DFT results

Q: What does hybrid DFT (HSE06) give for a substitutional Ag impurity at the Al site in ScAl₇N₈ (Cm) (an ordered alloy, on the 2a site with 4 N neighbours at a mean 1.91 Å)?
A: The nearest-neighbour distance dNN of Ag (neighbour: N), charge +4 is 2.05 angstrom, the distance of the Ag atom from the lattice site, charge +4 is 0.70 angstrom, the nearest-neighbour distance dNN of Ag (neighbour: N), charge +3 is 2.08 angstrom, the distance of the Ag atom from the lattice site, charge +3 is 0.75 angstrom, the nearest-neighbour distance dNN of Ag (neighbour: N), charge +1 is 2.10 angstrom and the distance of the Ag atom from the lattice site, charge +1 is 0.06 angstrom.

Task: estimate the hybrid DFT (HSE06) result for a substitutional Ag impurity at the B site in BN (F-43m) (remark: this charge state isn't settled).
Answer: nearest-neighbour distance dNN of Ag (neighbour: N), charge +1 1.91 angstrom, distance of the Ag atom from the lattice site, charge +1 0.01 angstrom, nearest-neighbour distance dNN of Ag (neighbour: N), charge 0 1.91 angstrom, distance of the Ag atom from the lattice site, charge 0 0.05 angstrom, nearest-neighbour distance dNN of Ag (neighbour: N), charge -1 1.91 angstrom and distance of the Ag atom from the lattice site, charge -1 0.02 angstrom

Q: What does hybrid DFT (HSE06) give for a substitutional Ag impurity at the Y site in YAl₃N₄ (Cm) (an ordered alloy)?
A: The nearest-neighbour distance dNN of Ag (neighbour: N), charge +2 is 2.05 angstrom, the distance of the Ag atom from the lattice site, charge +2 is 0.71 angstrom, the nearest-neighbour distance dNN of Ag (neighbour: N), charge 0 is 2.10 angstrom, the distance of the Ag atom from the lattice site, charge 0 is 0.11 angstrom, the nearest-neighbour distance dNN of Ag (neighbour: N), charge -1 is 2.12 angstrom and the distance of the Ag atom from the lattice site, charge -1 is 0.12 angstrom.